Calculated properties

We ran vdW-DF-C09 on the (110) facet of AgCu in P4/mmm, #123 (8.2 Å film) and found that its workfunction is 4.42 eV.